With DFT (r2SCAN), we obtain for MnFe6Ge (P-6m2) an ε_1 at 633 nm of 6.9 and an imaginary part of the dielectric function at 633 nm of 30.
Calculations on Zr8Co2Ru (C2/m) with DFT (r2SCAN) yield an ε_1 at 633 nm of 3.5 and an imaginary part of the dielectric function at 633 nm of 27.
With r2SCAN+rVV10, we obtain for GeTeSe (C2/m) an ε_1 at 633 nm of 10 and an imaginary part of the dielectric function at 633 nm of 6.5.
Calculations on Mg3In (P6_3/mmc) with DFT (r2SCAN) yield an ε_1 at 633 nm of -30 and an imaginary part of the dielectric function at 633 nm of 22.
With DFT (r2SCAN), we obtain for V10Si6B (P-31m) an ε_1 at 633 nm of 2.2 and an imaginary part of the dielectric function at 633 nm of 22.
With DFT (r2SCAN), we obtain for La2CoZnIn (P4/mmm) an ε_1 at 633 nm of -5.0 and an imaginary part of the dielectric function at 633 nm of 16.
With DFT (r2SCAN), we obtain for Y2Rh3Ir3B4 (P2/m) an ε_1 at 633 nm of 0.04 and an imaginary part of the dielectric function at 633 nm of 19.
With DFT (r2SCAN), we obtain for Ti2Ir3In (P4/mmm) an ε_1 at 633 nm of 11 and an imaginary part of the dielectric function at 633 nm of 23.
Calculations on Sr3Ir2Sn4 (C2/m) with DFT (r2SCAN) yield an ε_1 at 633 nm of 2.1 and an imaginary part of the dielectric function at 633 nm of 16.
With DFT (r2SCAN), we obtain for SrMg3Ag (P2_1/m) an ε_1 at 633 nm of -15 and an imaginary part of the dielectric function at 633 nm of 13.
With DFT (r2SCAN), we obtain for Y3Pd4 (R-3) an ε_1 at 633 nm of -4.5 and an imaginary part of the dielectric function at 633 nm of 13.
Calculations on Y3HfRu4 (P4/mmm) with DFT (r2SCAN) yield an ε_1 at 633 nm of -0.75 and an imaginary part of the dielectric function at 633 nm of 14.
Calculations on Sr2Ir3ZnSn4 (P-4m2) with DFT (r2SCAN) yield an ε_1 at 633 nm of -3.0 and an imaginary part of the dielectric function at 633 nm of 12.
With DFT (r2SCAN), we obtain for SrRh3Al2 (P6/mmm) an ε_1 at 633 nm of -9.1 and an imaginary part of the dielectric function at 633 nm of 11.
Calculations on Rh2PdGe2 (P4/mbm) with DFT (r2SCAN) yield an ε_1 at 633 nm of -2.2 and an imaginary part of the dielectric function at 633 nm of 12.
Calculations on BaMn2Al9 (P6/mmm) with DFT (r2SCAN) yield an ε_1 at 633 nm of 3.9 and an imaginary part of the dielectric function at 633 nm of 28.